Σ9 (114)[1-10] symmetric tilt grain boundary in bcc Mo, pulled along its normal at 0 K with the lateral lattice held, 36-site bicrystal 4.5 Å across at its narrowest with boundaries 14 Å apart, 450 eV cutoff, strain counted from the clean bicrystal's length by r²SCAN => distance between the Mo-Mo neighbours that the load stretches most (at the highest stress) 3.89 Å, radius of the largest void, to the nearest nucleus (at the highest stress) 2.4 Å, largest lateral slip between neighbouring atoms (at the highest stress) 0.2 Å
monoclinic HfO2 (P21/c), Si on Hf's site next to Sn on Hf's site, charge -2 by r²SCAN => net atomic charge from Bader analysis for one O atom 4.0 Å from the center of the defect -1.34 e, net atomic charge from Bader analysis for one O atom 4.1 Å from the center of the defect -1.32 e, net atomic charge from Bader analysis for one Hf atom 4.8 Å from the center of the defect 2.63 e